substitutional hafnium on an tungsten site in a-WSi2, average over sites by r²SCAN (remark: not checked against measurements; a learned potential made the glass; other atoms move most in some hops; only 2 sites gave a value; sites were chosen for an easy hop of the host's atom) => activation energy of the vacancy hop relative to W's own (barrier difference less binding) -1.59 eV